DFT results

Zr2TiGeO8 (C222), Hf substituting for Ti, 1 in 4 / PBEsol / ΔE_sub -1.20 eV
Cr3Si (Pm-3n), Pd substituting for Cr, 1 in 24 / LDA (remark: doubtful: it includes the strain energy of another functional's geometry) / ΔE_sub 1.58 eV
Co5Al6 (C2/m), Sn substitutional on Al (12-fold site), site fraction 1/18 / r2SCAN / ΔE_sub 1.24 eV
ZrMnFeP2 (I-4m2), Sc substitutional on Zr, site fraction 1/5 / PET-MAD-S 1.6 (machine-learned potential) / ΔE_sub -0.26 eV
mullite-type Bi2Al4O9, Sb substitutional on Bi, site fraction 1/4 / HSE06 / ΔE_sub -0.30 eV
Sc4Ir2In (R-3m), Pt substitutional on Ir, site fraction 1/8 / HSE06 / ΔE_sub -0.51 eV
Pd5Au2Cu (Pbam), Li substitutional on Pd (site 3 of 3), site fraction 1/20 / r2SCAN+rVV10 / ΔE_sub -0.95 eV
Ti3Pt (Pm-3n), Ir substitutional on Ti, site fraction 1/24 / HSE06 / ΔE_sub -1.71 eV